Simulation summary

crystal, space group, method, remark, formation energy [eV per atom]
GeC3, P-4m2, PBE, -, 0.83
TiTaNbC3, P3m1, revPBE, doubtful: it includes the strain energy of another functional's geometry, -0.74